## AcPdBi [P63mc]
DFT (r2SCAN) results
formation energy: -1.03 eV per atom